At the PBEsol+DMFT level, Cd$_4$Cu$_2$S$_5$O (C2/m, no. 12) (under an applied pressure of 5 GPa) shows a largest lasting moment of a d shell in the paramagnet of 0.023 μB, a largest instantaneous moment of a d shell of 0.547 μB and a mass enhancement of the quasiparticles of 1.030.

At the PBEsol+DMFT level, μ-Nb6Co7 (R-3m) shows a largest lasting moment of a d shell in the paramagnet of 0.457 μB, a largest instantaneous moment of a d shell of 1.760 μB and a mass enhancement of the quasiparticles of 1.387.